Crystal & Space group & Case & Method & Remark & Result \\
\hline
zinc-blende GaAs & - & Cl$_{\mathrm{As}}$, 1×10²⁰ cm⁻³ of defects in the +2 charge state, neglecting phonon-carrier scattering & PBEsol (partly with r2SCAN force constants) + T-matrix and Boltzmann transport & the same calculation in r2SCAN missed its lab check on dopants that give free carriers; the defect's scattering is probably a little low & average phonon-defect scattering rate at 0.5 THz 0.16 ns⁻¹; average phonon-defect scattering rate at 1 THz 3.7 ns⁻¹; average phonon-defect scattering rate at 1.5 THz 57 ns⁻¹; average phonon-defect scattering rate at 2 THz 46 ns⁻¹; average phonon-defect scattering rate at 3 THz 67 ns⁻¹; average phonon-defect scattering rate at 4 THz 110 ns⁻¹ \\
4H-SiC & P63mc & In on C's site, 4H polytype, hexagonal (h) C site, charge +2, 3 unpaired electrons, no free-carrier scattering, 1e20 defects/cm³ & r2SCAN + T-matrix and Boltzmann transport & this method missed its lab check on dopants that give free carriers; the defect's scattering is probably a little low; leaves out scattering by the defect's spin or reorientation & average phonon-defect scattering rate at 2 THz 3.8 ns⁻¹; average phonon-defect scattering rate at 3 THz 860 ns⁻¹; average phonon-defect scattering rate at 4 THz 51 ns⁻¹; average phonon-defect scattering rate at 6 THz 44 ns⁻¹; average phonon-defect scattering rate at 8 THz 140 ns⁻¹; average phonon-defect scattering rate at 12 THz 140 ns⁻¹ \\
zincite (ZnO) & - & Mg$_{\mathrm{Zn}}$, neutral charge state, defect density 1×10²⁰ cm⁻³ & r2SCAN + T-matrix and Boltzmann transport & this method missed its lab check; the longest shear waves are probably too slow & average phonon-defect scattering rate at 0.5 THz 0.0070 ns⁻¹; average phonon-defect scattering rate at 1 THz 0.094 ns⁻¹ \\
zinc-blende AlP & F$\bar{4}$3m & aluminum monovacancy (V_Al), 1×10²⁰ cm⁻³ of defects in the -3 charge state, neglecting phonon-carrier scattering & r2SCAN + T-matrix and Boltzmann transport & this method missed its lab check on dopants that give free carriers; the defect's scattering is probably a little low; the change in the bonds probably reaches beyond the atoms calculated; a lower structure may have been missed; this charge state may not be the stable one & average phonon-defect scattering rate at 1 THz 0.36 ns⁻¹; average phonon-defect scattering rate at 1.5 THz 1.9 ns⁻¹; average phonon-defect scattering rate at 2 THz 6.8 ns⁻¹; average phonon-defect scattering rate at 3 THz 52 ns⁻¹; average phonon-defect scattering rate at 4 THz 120 ns⁻¹; average phonon-defect scattering rate at 6 THz 110 ns⁻¹ \\
C & Fd-3m & Ru on C's site, neutral, 1e20 defects/cm³ & PBEsol (partly with r2SCAN force constants) + T-matrix and Boltzmann transport & the same calculation in r2SCAN missed its lab check; from a small supercell, whose images affect the defect strongly & average phonon-defect scattering rate at 4 THz 7.7 ns⁻¹; average phonon-defect scattering rate at 6 THz 1000 ns⁻¹; average phonon-defect scattering rate at 8 THz 95 ns⁻¹; average phonon-defect scattering rate at 12 THz 48 ns⁻¹; average phonon-defect scattering rate at 16 THz 110 ns⁻¹; average phonon-defect scattering rate at 24 THz 100 ns⁻¹ \\
cubic In$_2$O$_3$ & - & H$_{\mathrm{O}}$, 1×10²⁰ cm⁻³ of defects in the +1 charge state, neglecting phonon-carrier scattering & PBEsol (partly with r2SCAN force constants) + T-matrix and Boltzmann transport & the same calculation in r2SCAN missed its lab check on dopants that give free carriers; the defect's scattering is probably a little low; rough, as an atom is too loosely held to be harmonic & average phonon-defect scattering rate at 0.5 THz 0.11 ns⁻¹; average phonon-defect scattering rate at 1 THz 2.2 ns⁻¹; average phonon-defect scattering rate at 1.5 THz 20 ns⁻¹; average phonon-defect scattering rate at 2 THz 81 ns⁻¹; average phonon-defect scattering rate at 3 THz 50 ns⁻¹; average phonon-defect scattering rate at 4 THz 47 ns⁻¹ \\
cubic BAs & - & Sb$_{\mathrm{B}}$, 1 × 10²⁰ cm⁻³ defects in the +1 charge state, 1 unpaired electron each, excluding scattering by free carriers & PBEsol (partly with r2SCAN force constants) + T-matrix and Boltzmann transport & the same calculation in r2SCAN missed its lab check on dopants that give free carriers; leaves out scattering by the defect's spin or reorientation; from a small supercell, whose images affect the defect strongly & average phonon-defect scattering rate at 1.5 THz 20 ns⁻¹; average phonon-defect scattering rate at 2 THz 330 ns⁻¹; average phonon-defect scattering rate at 3 THz 32 ns⁻¹; average phonon-defect scattering rate at 4 THz 73 ns⁻¹; average phonon-defect scattering rate at 6 THz 60 ns⁻¹; average phonon-defect scattering rate at 8 THz 67 ns⁻¹ \\
wurtzite AlN & - & Au$_{\mathrm{Al}}$, 1×10²⁰ cm⁻³ of defects in the -2 charge state, neglecting phonon-carrier scattering & HSE06 (partly with r2SCAN force constants) + T-matrix and Boltzmann transport & the same calculation in r2SCAN missed its lab check on dopants that give free carriers; the defect's scattering is probably a little low; from a small supercell, whose images affect the defect strongly & average phonon-defect scattering rate at 2 THz 280 ns⁻¹; average phonon-defect scattering rate at 3 THz 19 ns⁻¹; average phonon-defect scattering rate at 4 THz 21 ns⁻¹; average phonon-defect scattering rate at 6 THz 75 ns⁻¹; average phonon-defect scattering rate at 8 THz 150 ns⁻¹; average phonon-defect scattering rate at 12 THz 150 ns⁻¹ \\
beta-Ga$_2$O$_3$ & C2/m & S$_{\mathrm{O}}$, 3-coordinated O site shared by two Ga octahedra, 1×10²⁰ uncharged defects per cm³ & r2SCAN + T-matrix and Boltzmann transport & this method missed its lab check; the longest shear waves are probably too slow & average phonon-defect scattering rate at 1 THz 0.068 ns⁻¹ \\
rutile SnO2 & P42/mnm & Si on Sn's site, neutral, 1e20 defects/cm³ & HSE06 (partly with r2SCAN force constants) + T-matrix and Boltzmann transport & the same calculation in r2SCAN missed its lab check & average phonon-defect scattering rate at 1.5 THz 0.88 ns⁻¹; average phonon-defect scattering rate at 2 THz 2.7 ns⁻¹; average phonon-defect scattering rate at 3 THz 15 ns⁻¹; average phonon-defect scattering rate at 4 THz 44 ns⁻¹; average phonon-defect scattering rate at 6 THz 92 ns⁻¹; average phonon-defect scattering rate at 8 THz 100 ns⁻¹ \\
alpha-Al$_2$O$_3$ & R$\bar{3}$c & P$_{\mathrm{i}}$, 1×10²⁰ cm⁻³ of defects in the +3 charge state, neglecting phonon-carrier scattering & PBEsol (partly with r2SCAN force constants) + T-matrix and Boltzmann transport & the same calculation in r2SCAN missed its lab check on dopants that give free carriers; the defect's scattering is probably a little low & average phonon-defect scattering rate at 2 THz 1.7 ns⁻¹; average phonon-defect scattering rate at 3 THz 10 ns⁻¹; average phonon-defect scattering rate at 4 THz 45 ns⁻¹; average phonon-defect scattering rate at 6 THz 400 ns⁻¹; average phonon-defect scattering rate at 8 THz 310 ns⁻¹; average phonon-defect scattering rate at 12 THz 270 ns⁻¹ \\
beta-Si$_3$N$_4$ & - & H$_{\mathrm{i}}$, 1×10²⁰ cm⁻³ of defects in the -1 charge state, neglecting phonon-carrier scattering & HSE06 (partly with r2SCAN force constants) + T-matrix and Boltzmann transport & the same calculation in r2SCAN missed its lab check on dopants that give free carriers; the defect's scattering is probably a little low; this method makes the pure crystal's conductivity far too high & average phonon-defect scattering rate at 2 THz 0.30 ns⁻¹; average phonon-defect scattering rate at 3 THz 2.9 ns⁻¹; average phonon-defect scattering rate at 4 THz 4.6 ns⁻¹; average phonon-defect scattering rate at 6 THz 34 ns⁻¹; average phonon-defect scattering rate at 8 THz 66 ns⁻¹; average phonon-defect scattering rate at 12 THz 80 ns⁻¹ \\
c-BN & - & Mo$_{\mathrm{B}}$, charge state +1, 2 unpaired electrons, free-carrier scattering neglected, defect concentration 1 × 10²⁰ cm⁻³ & PBEsol (partly with r2SCAN force constants) + T-matrix and Boltzmann transport & the same calculation in r2SCAN missed its lab check on dopants that give free carriers; the defect's scattering is probably a little low; leaves out scattering by the defect's spin or reorientation; from a small supercell, whose images affect the defect strongly & average phonon-defect scattering rate at 3 THz 8.3 ns⁻¹; average phonon-defect scattering rate at 4 THz 750 ns⁻¹; average phonon-defect scattering rate at 6 THz 55 ns⁻¹; average phonon-defect scattering rate at 8 THz 43 ns⁻¹; average phonon-defect scattering rate at 12 THz 78 ns⁻¹; average phonon-defect scattering rate at 16 THz 110 ns⁻¹ \\
zinc-blende GeSi & - & P$_{\mathrm{Si}}$, ordered structure, +1 charge state, defect concentration 1×10²⁰ cm⁻³, electron-phonon scattering neglected & r2SCAN + T-matrix and Boltzmann transport & this method missed its lab check on dopants that give free carriers; the real, disordered material conducts heat much less well & average phonon-defect scattering rate at 0.5 THz 0.00025 ns⁻¹; average phonon-defect scattering rate at 1 THz 0.0062 ns⁻¹; average phonon-defect scattering rate at 1.5 THz 0.048 ns⁻¹; average phonon-defect scattering rate at 2 THz 0.24 ns⁻¹; average phonon-defect scattering rate at 3 THz 5.8 ns⁻¹; average phonon-defect scattering rate at 4 THz 4.7 ns⁻¹ \\
zinc-blende GaP & F$\bar{4}$3m & Zr$_{\mathrm{Ga}}$, 1×10²⁰ cm⁻³ of defects in the +1 charge state, neglecting phonon-carrier scattering & PBEsol (partly with r2SCAN force constants) + T-matrix and Boltzmann transport & the same calculation in r2SCAN missed its lab check on dopants that give free carriers; the defect's scattering is probably a little low; from a small supercell, whose images affect the defect strongly & average phonon-defect scattering rate at 0.5 THz 0.056 ns⁻¹; average phonon-defect scattering rate at 1 THz 1.1 ns⁻¹; average phonon-defect scattering rate at 1.5 THz 9.5 ns⁻¹; average phonon-defect scattering rate at 2 THz 100 ns⁻¹; average phonon-defect scattering rate at 3 THz 66 ns⁻¹ \\
diamond cubic Si & - & Ir$_{\mathrm{Si}}$, charge state q = 0, spin S = 1/2, defect density 1×10²⁰ cm⁻³ & r2SCAN + T-matrix and Boltzmann transport & this method missed its lab check; leaves out scattering by the defect's spin or reorientation; rough, as its electronic state depends on the k-points & average phonon-defect scattering rate at 1 THz 2.7 ns⁻¹; average phonon-defect scattering rate at 1.5 THz 41 ns⁻¹; average phonon-defect scattering rate at 2 THz 710 ns⁻¹; average phonon-defect scattering rate at 3 THz 220 ns⁻¹; average phonon-defect scattering rate at 4 THz 130 ns⁻¹; average phonon-defect scattering rate at 6 THz 110 ns⁻¹ \\
ZnInGaO$_4$ & R3m & Sc$_{\mathrm{Zn}}$, ordered structure, +1 charge state, defect concentration 1×10²⁰ cm⁻³, electron-phonon scattering neglected & PBEsol (partly with r2SCAN force constants) + T-matrix and Boltzmann transport & the same calculation in r2SCAN missed its lab check on dopants that give free carriers; the defect's scattering is probably a little low; the real, disordered material conducts heat much less well & average phonon-defect scattering rate at 0.5 THz 0.0033 ns⁻¹; average phonon-defect scattering rate at 1 THz 0.042 ns⁻¹; average phonon-defect scattering rate at 1.5 THz 0.23 ns⁻¹; average phonon-defect scattering rate at 2 THz 1.0 ns⁻¹; average phonon-defect scattering rate at 3 THz 14 ns⁻¹; average phonon-defect scattering rate at 4 THz 18 ns⁻¹ \\
wurtzite GaN & - & F$_{\mathrm{N}}$, charge state 0, off-center F resembling a vacancy-interstitial pair, defect density 1e20 cm⁻³ & PBEsol (partly with r2SCAN force constants) + T-matrix and Boltzmann transport & the same calculation in r2SCAN missed its lab check & average phonon-defect scattering rate at 1 THz 0.63 ns⁻¹; average phonon-defect scattering rate at 1.5 THz 6.7 ns⁻¹; average phonon-defect scattering rate at 2 THz 140 ns⁻¹; average phonon-defect scattering rate at 3 THz 76 ns⁻¹; average phonon-defect scattering rate at 4 THz 53 ns⁻¹; average phonon-defect scattering rate at 6 THz 64 ns⁻¹ \\
wurtzite BeO & P6$_3$mc & P$_{\mathrm{O}}$, 1×10²⁰ cm⁻³ of defects in the -1 charge state, neglecting phonon-carrier scattering & HSE06 (partly with r2SCAN force constants) + T-matrix and Boltzmann transport & the same calculation in r2SCAN missed its lab check on dopants that give free carriers; the defect's scattering is probably a little low; the change in the bonds probably reaches beyond the atoms calculated & average phonon-defect scattering rate at 3 THz 0.95 ns⁻¹; average phonon-defect scattering rate at 4 THz 3.9 ns⁻¹; average phonon-defect scattering rate at 6 THz 45 ns⁻¹; average phonon-defect scattering rate at 8 THz 210 ns⁻¹; average phonon-defect scattering rate at 12 THz 130 ns⁻¹; average phonon-defect scattering rate at 16 THz 120 ns⁻¹ \\
B1 MgO & - & Li$_{\mathrm{Mg}}$, 1×10²⁰ cm⁻³ of defects in the -1 charge state, neglecting phonon-carrier scattering & r2SCAN + T-matrix and Boltzmann transport & this method missed its lab check on dopants that give free carriers; the defect's scattering is probably a little low & average phonon-defect scattering rate at 2 THz 0.080 ns⁻¹; average phonon-defect scattering rate at 3 THz 0.31 ns⁻¹; average phonon-defect scattering rate at 4 THz 0.86 ns⁻¹; average phonon-defect scattering rate at 6 THz 5.3 ns⁻¹; average phonon-defect scattering rate at 8 THz 34 ns⁻¹; average phonon-defect scattering rate at 12 THz 90 ns⁻¹ \\
zinc-blende BP & - & Ta$_{\mathrm{B}}$, neutral defect with 2 unpaired electrons, concentration 1 × 10²⁰ cm⁻³ & PBEsol (partly with r2SCAN force constants) + T-matrix and Boltzmann transport & the same calculation in r2SCAN missed its lab check; leaves out scattering by the defect's spin or reorientation; from a small supercell, whose images affect the defect strongly & average phonon-defect scattering rate at 1.5 THz 4.3 ns⁻¹; average phonon-defect scattering rate at 2 THz 220 ns⁻¹; average phonon-defect scattering rate at 3 THz 40 ns⁻¹; average phonon-defect scattering rate at 4 THz 35 ns⁻¹; average phonon-defect scattering rate at 6 THz 210 ns⁻¹; average phonon-defect scattering rate at 8 THz 170 ns⁻¹ \\
monoclinic HfO$_2$ & P2$_1$/c & Nb$_{\mathrm{Hf}}$, 1×10²⁰ cm⁻³ of defects in the +1 charge state, neglecting phonon-carrier scattering & PBEsol (partly with r2SCAN force constants) + T-matrix and Boltzmann transport & the same calculation in r2SCAN missed its lab check on dopants that give free carriers; the defect's scattering is probably a little low; the host's anharmonic force constants fit less well than usual & average phonon-defect scattering rate at 1.5 THz 0.53 ns⁻¹; average phonon-defect scattering rate at 2 THz 1.7 ns⁻¹; average phonon-defect scattering rate at 3 THz 8.4 ns⁻¹; average phonon-defect scattering rate at 4 THz 24 ns⁻¹; average phonon-defect scattering rate at 6 THz 49 ns⁻¹; average phonon-defect scattering rate at 8 THz 76 ns⁻¹ \\
zinc-blende InP & F-43m & vacancy on In's site, charge -3, no free-carrier scattering, 1e20 defects/cm³ & PBEsol (partly with r2SCAN force constants) + T-matrix and Boltzmann transport & the same calculation in r2SCAN missed its lab check on dopants that give free carriers; the defect's scattering is probably a little low; the change in the bonds probably reaches beyond the atoms calculated; from a small supercell, whose images affect the defect strongly; a lower structure may have been missed; this charge state may not be the stable one & average phonon-defect scattering rate at 0.5 THz 0.53 ns⁻¹; average phonon-defect scattering rate at 1 THz 12 ns⁻¹; average phonon-defect scattering rate at 1.5 THz 62 ns⁻¹; average phonon-defect scattering rate at 2 THz 110 ns⁻¹; average phonon-defect scattering rate at 3 THz 460 ns⁻¹ \\
zinc-blende InAs & - & Zr$_{\mathrm{In}}$, 1×10²⁰ cm⁻³ of defects in the +1 charge state, neglecting phonon-carrier scattering & PBEsol (partly with r2SCAN force constants) + T-matrix and Boltzmann transport & the same calculation in r2SCAN missed its lab check on dopants that give free carriers; the defect's scattering is probably a little low; the host's gap nearly or wholly closes in this functional & average phonon-defect scattering rate at 0.5 THz 0.33 ns⁻¹; average phonon-defect scattering rate at 1 THz 14 ns⁻¹; average phonon-defect scattering rate at 1.5 THz 54 ns⁻¹; average phonon-defect scattering rate at 2 THz 38 ns⁻¹ \\
zinc-blende AlAs & F$\bar{4}$3m & O$_{\mathrm{i}}$, 1×10²⁰ cm⁻³ of defects in the -2 charge state, neglecting phonon-carrier scattering & HSE06 (partly with r2SCAN force constants) + T-matrix and Boltzmann transport & the same calculation in r2SCAN missed its lab check on dopants that give free carriers; the defect's scattering is probably a little low & average phonon-defect scattering rate at 0.5 THz 0.041 ns⁻¹; average phonon-defect scattering rate at 1 THz 0.73 ns⁻¹; average phonon-defect scattering rate at 1.5 THz 4.1 ns⁻¹; average phonon-defect scattering rate at 2 THz 16 ns⁻¹; average phonon-defect scattering rate at 3 THz 100 ns⁻¹; average phonon-defect scattering rate at 4 THz 130 ns⁻¹ \\
monoclinic ZrO$_2$ & - & Al$_{\mathrm{Zr}}$, 1×10²⁰ cm⁻³ of defects in the -1 charge state, neglecting phonon-carrier scattering & PBEsol (partly with r2SCAN force constants) + T-matrix and Boltzmann transport & the same calculation in r2SCAN missed its lab check on dopants that give free carriers; the defect's scattering is probably a little low; the host's anharmonic force constants fit less well than usual & average phonon-defect scattering rate at 1.5 THz 2.2 ns⁻¹; average phonon-defect scattering rate at 2 THz 6.7 ns⁻¹; average phonon-defect scattering rate at 3 THz 41 ns⁻¹; average phonon-defect scattering rate at 4 THz 88 ns⁻¹; average phonon-defect scattering rate at 6 THz 100 ns⁻¹; average phonon-defect scattering rate at 8 THz 130 ns⁻¹ \\
zinc-blende AlSb & - & B$_{\mathrm{Al}}$, neutral charge state, defect density 1×10²⁰ cm⁻³ & r2SCAN + T-matrix and Boltzmann transport & this method missed its lab check & average phonon-defect scattering rate at 0.5 THz 0.020 ns⁻¹; average phonon-defect scattering rate at 1 THz 0.45 ns⁻¹; average phonon-defect scattering rate at 1.5 THz 5.9 ns⁻¹; average phonon-defect scattering rate at 2 THz 31 ns⁻¹; average phonon-defect scattering rate at 3 THz 83 ns⁻¹ \\